{"formula": "a-InGaZnO4 at a low density of 4.75 g/cm³", "case": "O atom (neighbours Zn at 1.87 Å (which has 3 O), Zn at 1.95 Å (4 O), Ga at 2.04 Å (3 O); 2.96 Å from the defect) at an O vacancy (charge 0; the missing O was bonded to 1 In and 2 Ga; nearest metals Ga at 1.5 Å, In at 1.9 Å, Ga at 2.7 Å, Zn at 3.2 Å and Zn at 3.3 Å)", "xc": "r2SCAN with half a core hole", "remark": "such values missed their lab check; a learned potential made the glass", "shift of the onset of the O K-edge absorption (relative to the same atom without the defect) [eV]": -0.73, "shift of the centroid of the O K-edge absorption (relative to the same atom without the defect) [eV]": -0.09}